Q: What does PBE+D4 give for the (100) surface of CsAg3S2 (space group C2/m) (21.9 Å film)?
A: The E_vac − E_CBM is 3.49 eV.